First-principles data

[rev-vdW-DF2] In2B2N3As (Cm): computed E_gap = 0.00 eV
[PBE+D3(BJ)] Nb₃SnS₆Se₂ (Pm): computed E_gap = 0.00 eV
[PBE0@PBE] Cs₂Pb₂ClBr₅ (Fmm2), (010) biaxial strain, ε∥ = -2.4%, ε⊥ = 0: computed E_gap = 2.85 eV
[DFT (PBE)] CdZn₇Te₈ (R3m), (0001) biaxial strain, ε = -1%: computed E_gap = 0.80 eV
[HSE06@PBE] Ga₂AlAs₃ (Imm2), +1.6% strain along the [010] axis, no transverse cell relaxation: computed E_gap = 1.22 eV
[r2SCAN+rVV10] In₂AlGaS₆ (P1): computed E_gap = 1.96 eV
[PBE+D3(BJ)] SnSb₂O₆ (R3), uniaxial strain ε = +0.5% along [11-20]: computed E_gap = 1.35 eV
[DFT (PBE)] ZrMn₂ Laves phase: computed E_gap = 0.00 eV